First-principles data

Compound	Symmetry	Theory	Remark	Result
La3Rh2Al9	Immm, no. 71	r²SCAN	-	perceptual lightness L* 79; CIELAB a* -1; yellowness (b*) 2; chroma C* 2
Li6CdTl5	Immm, no. 71	r²SCAN	-	density of states at the Fermi energy 0.31 per eV per atom
SrCaZnSbAs	Cmc2_1, no. 36	r2SCAN+rVV10	-	B/G 1.68; longitudinal speed of sound 4.19 km s⁻¹; speed of sound (transverse waves) 2.41 km s⁻¹; average acoustic velocity 2.68 km s⁻¹; Debye temperature θ_D 265 K; κ_min 0.55 W m-1 K-1
PmOI	P4/nmm, no. 129	r2SCAN+rVV10	-	Pm 5d PDOS per atom integrated over occupied states 1.4; promethium 5d band centre (filled states only, valence band top at zero) -2.75 eV; O 2p PDOS per atom integrated over occupied states 4.8; oxygen 2p band centre (filled states only, valence band top at zero) -2.44 eV; I 5p PDOS per atom integrated over occupied states 5.4; iodine 5p band centre (filled states only, valence band top at zero) -1.29 eV
Nb3SeIBr3Cl3	P3m1	r2SCAN+rVV10	-	V/N 25.6 Å^3/atom
Ti5PdPt2	P-4m2, no. 115	r²SCAN	-	shear modulus 75.1 GPa; Young's modulus 198 GPa; Poisson's ratio σ 0.32; mass density 9.79 g/cc; hydrostatic bulk modulus 178 GPa; elastic anisotropy index Aᵁ 0.20
LuB4 (lutetium tetraboride)	P4/mbm, no. 127	r²SCAN	-	formation enthalpy -0.60 eV per atom
La2ZnPdO6	P2_1/c, no. 14	r2SCAN shifted to the HSE06 gap	-	principal index of refraction at λ = 589 nm with vibration direction 57° from c 2.61; real part of the refractive index for E ∥ b at 589 nm 2.63; refractive index at 589 nm for light polarized at 22° to a 2.64
KPbPmBr6	P-31c, no. 163	HSE06	4f levels left out	calculated band gap 5.03 eV
MgHf4Ir5	P4/mmm, no. 123	r²SCAN	-	width of the hyperbolic region 0.27 eV; mean imaginary part of the interband dielectric function from 800 to 2500 nm 26
FrRbAt2	R-3m, no. 166	r2SCAN+rVV10	-	energy spacing of the two uppermost valence bands 0.00 eV
CaPtAl9	P63/mmc	r²SCAN	-	average Bader charge of Ca 1.38 e; average Bader charge of Pt -4.78 e; average Bader charge of Al 0.38 e
layered perovskite NaLaTiO4	-	r2SCAN shifted to the HSE06 gap	-	RI (long-wavelength limit) 2.00; high-frequency dielectric constant 4.01; refractive index n (λ = 589 nm) 2.05; birefringence Δn at long wavelengths 0.059; birefringence Δn at 589 nm 0.057; Abbe number (ν_d) 32
Nb6WMo5	Immm, no. 71	r²SCAN	-	width of the hyperbolic region 0.00 eV; mean imaginary part of the interband dielectric function from 800 to 2500 nm 31
LaIr3Cu2	P6/mmm, no. 191	r²SCAN	-	density of states at the Fermi energy including spin-orbit interaction 0.55 per eV per atom; cohesive energy with SOC 5.52 eV per atom
Y2NiCu	Amm2, no. 38	r²SCAN	-	nickel electric field gradient (V_zz) -3.51 ×10²¹ V/m²; EFG asymmetry parameter η at the Ni site 0.11; abs(C_Q) for Ni 13.8 MHz; Ni NQR frequency ν_NQR (highest line) 6.89 MHz; copper electric field gradient (V_zz) -5.04 ×10²¹ V/m²; EFG asymmetry parameter η at the Cu site 0.34
Ti2Au2C	R-3m, no. 166	r²SCAN	-	density of states at the Fermi energy including spin-orbit interaction 0.34 per eV per atom
TaV4B6	Cmmm	r²SCAN	-	small-sphere absorption in water over the 400–700 nm range 13 μm²/μm³; small-sphere absorption in water over the 700–1350 nm range 4.8 μm²/μm³
WNi12In3	P4/mmm, no. 123	r²SCAN	-	μ_0M_s 0.067 T; spin polarization at the Fermi level -55 %
MgNiAl5	P4/mmm	r²SCAN	-	shortest Ni–Al bond length 2.45 Å; first-neighbor distance r(Al–Al) 2.67 Å; shortest Mg–Al bond length 2.87 Å
La3Pd8Zn	R3m, no. 160	r²SCAN	-	mean imaginary part of the interband dielectric function from 800 to 2500 nm 34
YMgPt2	P4/mmm, no. 123	r²SCAN	-	average atomic basin volume of yttrium from Bader analysis 13.8 Å3; average atomic basin volume of magnesium from Bader analysis 5.5 Å3; average atomic basin volume of platinum from Bader analysis 27.3 Å3
Sr3B6O11F2	P2_1, no. 4	HSE06	-	calculated direct band gap 7.24 eV; calculated band gap with SOC 7.24 eV
MgCdTe2	Amm2, no. 38	r2SCAN+rVV10	-	shear modulus 10.0 GPa; Young's modulus 26.2 GPa; Poisson's ratio σ 0.31; mass density 4.79 g/cc; hydrostatic bulk modulus 22.6 GPa; elastic anisotropy index Aᵁ 0.90